DFT results

compound & symmetry & theory & remark & result \\
\hline
RbLiWO4 & I-4 & rSCAN & doubtful: it includes the strain energy of another functional's geometry & formation energy per atom -2.40 eV per atom \\
GeSiO$_4$ & Cmmm, No. 65 & BLYP+D3 & - & calculated minimum direct band gap 3.012 eV \\
MgCd$_2$WN$_4$ & I$\bar{4}$2m, No. 121 & r2SCAN meta-GGA & without LO-TO splitting & top zone-centre optical mode 887 cm⁻¹ \\
ZnCdO4 & P21/c & DFT (PBEsol) & - & hole conductivity effective mass (directional harmonic mean) 1.110 m_0; G$_{VRH}$ 49.03 GPa; VRH-averaged elastic modulus E 131.4 GPa; frequency of the highest optical mode at Γ in the computed cell 852.6 cm⁻¹; alloy formation enthalpy from the Pa$\bar{3}$ parent compounds ZnO$_2$ and CdO$_2$ 25.80 meV/atom; Hill-averaged Poisson ratio 0.340 \\
AlIn$_3$AsSb$_3$ & Cm, No. 8 & HSE06 hybrid DFT & - & volume 31.7 Å3/atom \\
K$_2$BrCl & Cmmm, No. 65 & DFT (PBEsol) & without LO-TO splitting & top zone-centre optical mode 158 cm⁻¹ \\
Nb2Co2GaSb & I-42d & HSE06 hybrid DFT & - & formation energy per atom -0.31 eV per atom \\
BaBi$_2$Al$_2$O$_7$ & R32, No. 155 & DD-PBE0 & - & calculated band gap 5.73 eV \\